{"formula": "CoFe", "case": "(010)-oriented slab, about 12 Å thick ({110} on the underlying cubic axes), with Mn for the outermost Fe", "xc": "DFT (PBEsol)", "mean distance to the nearest neighbour [Å]": 2.385, "height between the outermost atoms [Å]": 10.26, "distance from a replaced site to the nearest atom of the rest of the film [Å]": 2.426}
{"formula": "Pt2S2SeTe", "sg": "Pm, monoclinic", "case": "neutral Se self-interstitial, 24-atom cell, from the pure elements", "xc": "PBE+D3(BJ)", "formation energy [eV]": 2.42}
{"formula": "4H-SnS2", "sg": "P63mc", "xc": "DFT-LDA", "hole mass (harmonic mean over directions) [m_e]": 0.800}
{"formula": "B2 MoW", "xc": "DFT (PBEsol)", "volume [Å³ per atom]": 15.5}
{"formula": "TaNbVN3", "sg": "Amm2, orthorhombic", "case": "C dopant on a N site (next to 2 Ta and 4 V), 6.67% C", "xc": "TPSS", "remark": "doubtful", "density of states within about 0.4 eV of the Fermi level [states/eV per atom]": 0.214}
{"formula": "gamma-TaNO(100) surface", "case": "12.4 Å film", "xc": "DFT (PBE)", "electron affinity [eV]": 4.61}
{"formula": "L10 NiCu(110) surface", "case": "10.5 Å film", "xc": "DFT (PBEsol)", "remark": "doubtful", "density of states within about 0.2 eV of the Fermi level [states/eV per atom]": 1.363}
{"formula": "Mg3La3TlGa2", "sg": "P-6, hexagonal", "xc": "PET-OMat-S (machine-learned potential)", "shear modulus (Hill average) [GPa]": 28.73, "Young's modulus (Hill average) [GPa]": 71.49, "highest zone-centre vibration of the computed cell [cm⁻¹]": 222.2, "energy of mixing from MgLaTl and MgLaGa in the P-62m structure [meV/atom]": 7.570}
{"formula": "CrNiTe2", "sg": "P-3m1", "case": "(11-20) surface, 8.0 Å film", "xc": "DFT (r2SCAN)", "remark": "doubtful", "work function [eV]": 4.68}
{"formula": "CsNa2", "sg": "P63/mmc, hexagonal", "xc": "DFT (PBEsol)", "formation energy [eV per atom]": -0.07}
{"formula": "CuPt-ordered InGaSb2(11-20) surface", "sg": "R3m, rhombohedral", "case": "6.8 Å film", "xc": "DFT (PBE)", "electron affinity [eV]": 4.42}
{"formula": "Si3Ge", "sg": "Imm2", "case": "(010) surface, 12.9 Å film, hydrogen-capped", "xc": "DFT (PBE)", "distance between the film's outermost nuclei other than H [Å]": 10.40, "shortest distance between two atoms other than H [Å]": 2.355}
{"formula": "TiGeO4(010) surface", "sg": "Cmmm, orthorhombic", "case": "13.0 Å film", "xc": "vdW-DF2", "electron affinity [eV]": 6.75}
{"formula": "ReCoP(010) surface", "sg": "Pnma, orthorhombic", "case": "5.7 Å film", "xc": "PET-OMat-S (machine-learned potential)", "surface energy [J/m²]": 2.25}
{"formula": "NbMoCN", "sg": "P63mc", "xc": "DFT (PBE)", "density of states within about 0.4 eV of the Fermi level [states/eV per atom]": 0.285}
{"formula": "rock salt LiCl(001) surface", "sg": "Fm-3m, cubic", "case": "12.9 Å film", "xc": "DFT (PBEsol)", "electron affinity [eV]": 1.12}